{"formula": "Li2InGaS4", "sg": "I-4", "case": "Sn substituting for In, 1 in 4", "xc": "PBEsol", "remark": "doubtful", "substitution energy [eV]": 1.31}
{"formula": "orthorhombic Al₆PSb₅", "sg": "Pmm2, no. 25", "xc": "PBEsol", "mean atomic volume [A^3/atom]": 27.6}
{"formula": "orthorhombic VMo₄Sn", "sg": "Cmmm, no. 65", "xc": "PBEsol", "average DOS within approximately ±0.4 eV of the Fermi level [states/eV per atom]": 0.928, "mixing energy relative to Mo₅Sn and V₅Sn in the Cmmm structure [meV/atom]": -26.13}
{"formula": "inverse spinel copper(II) gallate", "sg": "Imma, no. 74", "case": "Si atom occupying a Ga lattice site (4-fold site), substitution level 1/8", "xc": "PBEsol+SOC", "net spin magnetic moment per cell [Bohr magnetons]": 2.996, "largest local spin magnetic moment μ_spin [Bohr magnetons]": 0.527, "magnitude of the largest atomic orbital magnetic moment [Bohr magnetons]": 0.102}